crystal  space group  system  functional  remark  result  experimental value
Pb4CdSe2Te3  No. 160  -  DFT (PBEsol)  doubtful: the gap is so narrow that the bands may be inverted  CBM effective mass 0.50 m₀  -
AgTl5  No. 123  -  DFT (r2SCAN)  -  C33 39.22 GPa; C44 7.23 GPa; Poisson's ratio (Hill) 0.442; longitudinal acoustic velocity (polycrystalline average) 1.897 km/s; polycrystalline transverse sound velocity 0.614 km/s; Debye temperature (elastic) 68.72 K  -
LiMgSeH  R-3m  -  DFT (r2SCAN)  -  m_h* (harmonic average over directions) 0.772 m₀  -
AsSI  No. 2  -  rVV10  -  CBM effective mass 0.49 m₀  -
AlB3N3P  No. 187  -  rev-vdW-DF2  doubtful: the gap is so narrow that the bands may be inverted  m_h* (harmonic average over directions) 0.534 m₀  -
ZrPt6Ag  No. 123  +2.4% isotropic strain within the (001) plane  DFT (r2SCAN)  -  density of states N(E) averaged over approximately E_F ± 0.2 eV 0.900 states/eV per atom; total energy per atom referenced to zero strain 13.47 meV atom⁻¹; mean biaxial stress (tension positive) 5.191 GPa  -
Y4S3O4  No. 38  -  hybrid DFT (HSE06)  -  formation energy per atom -3.09 eV atom⁻¹  -
Ti3Hf3C4  P3m1  on the lattice of Ti3V3C4  HSE03  -  density of states N(E) averaged over approximately E_F ± 0.2 eV 0.216 states/eV per atom  -
Cu3VSe2Te2  No. 160  -  SCAN+rVV10  doubtful: it includes the strain energy of another functional's geometry  energy relative to the Cmm2 ordering 2.688 meV atom⁻¹  -
Au3Ni4In2  No. 12  -  DFT (r2SCAN)  without LO-TO splitting  maximum zone-center phonon frequency (no LO-TO splitting) 208 cm-1  -
Ta3B4  No. 71  -  DFT (PBEsol)  -  formation energy per atom -0.83 eV atom⁻¹  -
Na2CO3  No. 11  -  DFT-LDA  doubtful: it includes the strain energy of another functional's geometry  formation energy per atom -1.96 eV atom⁻¹  Na2CO3 (α): formation enthalpy -1130.7 kJ/mol, or -1.9531 eV/atom (298 K)
C4H12Br4FeAs  F-43m  at 3 GPa  HSEsol  doubtful  CBM effective mass 2.55 m₀  -
NbS2  R-3m  -  GFN1-xTB (tight binding)  -  cell volume per atom 16.1 Å³ per atom  -
Ba3CaTe2Se2  No. 6  -  DFT (r2SCAN)  -  cell volume per atom 37.5 Å³ per atom  -
Fe3SnCd2  P4/mmm  on the lattice of Fe3GaCd2  DFT (r2SCAN)  -  net magnetization 1.33 μ_B/atom  -
YPd  No. 62  -  BEEF-vdW  -  density of states N(E) averaged over approximately E_F ± 0.2 eV 0.672 states/eV per atom  -
Ba3La6CoCu2  No. 163  -  DFT (r2SCAN)  -  cell volume per atom 38.9 Å³ per atom  -
RuInSe4  No. 14  -  MACE-MPA-0 (machine-learned potential)  doubtful: it relaxed to a cell whose proportions differ from the given one's by over 8%  Hill shear modulus 24.70 GPa; Young's modulus (Voigt–Reuss–Hill average) 66.95 GPa; Poisson's ratio (Hill) 0.355; longitudinal acoustic velocity (polycrystalline average) 4.078 km/s; polycrystalline transverse sound velocity 1.931 km/s; Debye temperature (elastic) 230.1 K  -
CoPtZrSi2  No. 22  -  DFT (PBEsol)  -  cell volume per atom 14.4 Å³ per atom  -
GaVO4  No. 30  -  DFT (PBEsol)  -  formation energy per atom -2.17 eV atom⁻¹  -
RuGe  No. 12  uniaxially strained by +2% along [001], zero transverse strain  DFT (PBEsol)  -  mean nearest-neighbour (NN) spacing 2.507 angstrom; min. Ru–1NN distance 2.468 angstrom; longest Ru bond length in the first coordination shell 3.135 angstrom  -
Pd9Ni2S  No. 123  -  DFT (PBEsol)  -  cell volume per atom 14.0 Å³ per atom  -
Sn3HfS3Se5  No. 156  +2% biaxial strain parallel to (0001), zero out-of-plane strain  hybrid DFT (HSE06)  -  calculated smallest direct gap 1.762 eV; median optical transition energy 5.245 eV  -
Ba2Sn3Ge  No. 44  -  DFT (PBEsol)  -  cell volume per atom 32.7 Å³ per atom  -
MnCdAl2  No. 139  -  DFT-LDA  -  cell volume per atom 14.6 Å³ per atom  -
HfCr4Ga3  No. 123  -  PBEsol+DMFT  -  max. long-lived d moment (PM state) 2.901 Bohr magnetons; largest instantaneous d-shell magnetic moment 3.318 Bohr magnetons  -
TiFeCo4  No. 216  -  DFT-LDA  doubtful: it includes the strain energy of another functional's geometry  formation energy per atom -0.15 eV atom⁻¹  -
SnZn3S2Se2  No. 35  -  PBEsol+D3(BJ)  doubtful: it relaxed to a cell whose proportions differ from the given one's by over 8%  formation energy per atom -0.56 eV atom⁻¹  -
CoNiC2  No. 6  -  DFT (PBEsol)  -  density of states N(E) averaged over approximately E_F ± 0.2 eV 0.763 states/eV per atom; mean magnitude of the group velocity on the Fermi surface 2.460 10⁵ m/s  -
Sc4RhPt2Pd  No. 166  -  mBEEF  -  cell volume per atom 17.4 Å³ per atom  -
BaPrAlO4  No. 63  -  hybrid DFT (HSE06)  -  highest spin magnetic moment among all atomic sites 1.902 Bohr magnetons  -